First-principles data

Crystal; System; Theory; Remark; log₁₀(k_TST/s⁻¹) per bond (80 °C, [etchant] = 1 M); log₁₀(k_TST/s⁻¹) per bond (160 °C, [etchant] = 1 M)
H2PO4⁻-induced splitting of Si(OSiH3)3-OSiH3 (SiO2 model cluster) at its Si–O bond under aqueous conditions; 3 extra explicit H2O, [etchant] = 1 M, associative pathway; PBE0-D3(BJ)/SMD//B3LYP-D4; "this method missed its lab check; the change with temperature is unreliable"; 2.0; 1.9